Computed values

Q: What does vdW-DF-C09 give for Sc3Ti2GaCo6 (space group Immm, orthorhombic)?
A: The electronic DOS in a window of about ±0.4 eV centered on the Fermi energy is 0.713 states/eV per atom, the DOS spin polarization near EF is 10.77 % and the largest atomic spin magnetic moment is 0.308 Bohr magnetons.

Task: estimate the GGA-PBEsol result for Ba4H4AtCl3 (space group I4mm, tetragonal).
Answer: static εr 11.8

Task: estimate the LAK result for CaPdAl6 (space group P4/mmm, tetragonal).
Answer: mean atomic volume 19.4 Å3/atom

Task: estimate the GGA-PBEsol result for ZrTi2CuIn2 (space group I4/mmm).
Answer: elastic constant C33 165.4 GPa, elastic constant C44 65.97 GPa, ν_VRH 0.302, polycrystalline longitudinal sound velocity 4.971 km s⁻¹, aggregate shear-wave velocity VS 2.647 km s⁻¹ and elastic-constant Debye temperature TD 337.0 K

Task: estimate the rev-vdW-DF2 result for Hf2TiAl (space group P4/mmm, tetragonal).
Answer: computed bandgap energy 0.00 eV

Q: What does r²SCAN give for Ca2CdO3 (space group Immm, orthorhombic)?
A: The a is 3.244 angstrom, the unit-cell edge length b is 4.079 angstrom, the c lattice constant is 12.99 angstrom, the crystal density is 4.647 g/cm^3 and the average nearest-neighbor distance ⟨dNN⟩ is 2.161 angstrom.

Task: estimate the AM05 result for Ti2AuAg3 (space group P4mm, tetragonal) (at the lattice parameters of Sc2AuAg3).
Answer: electronic DOS in a window of about ±0.2 eV centered on the Fermi energy 0.741 states/eV per atom, DOS spin polarization near EF 29.05 % and largest atomic spin magnetic moment 0.428 Bohr magnetons

Task: estimate the HSE result for Ni4SnSiO8 (space group F-43m, cubic).
Answer: mean atomic volume 10.2 Å3/atom